Simulation summary

r²SCAN gives an In atom (bonded to 5 O; 2.83 Å from the defect) at an O vacancy (charge +2; the missing O was bonded to 3 In; nearest metals In at 2.1 Å, In at 2.2 Å, In at 2.4 Å, In at 2.8 Å and In at 3.3 Å) in amorphous-phase In₂O₃ (remark: not checked against measurements; a learned potential made the glass; without the cell's charged background, about 0.2 eV higher per unit of positive charge; with the core hole its sign may differ) an initial-state chemical shift of the In 1s binding energy from its mean in the defect-free film of 0.09 eV and an initial-state ΔBE(In 1s) vs. the same atom without the defect of 0.22 eV.
r²SCAN predicts that an In atom (bonded to 6 O; 3.77 Å from the defect) at an O vacancy holding one H (charge +1; as H on metal; the missing O was bonded to 4 In; nearest metals In at 2.1 Å, In at 2.2 Å, In at 2.2 Å, In at 2.4 Å and In at 3.8 Å) in amorphous oxide of In and Zn in the atomic ratio 5:1 (remark: not checked against measurements; a learned potential made the glass; includes a lasting rearrangement of the glass; without the cell's charged background, about 0.2 eV higher per unit of positive charge; with the core hole its sign may differ) has an initial-state chemical shift of the In 1s binding energy from its mean in the defect-free film of -0.47 eV and an initial-state ΔBE(In 1s) vs. the same atom without the defect of 0.03 eV.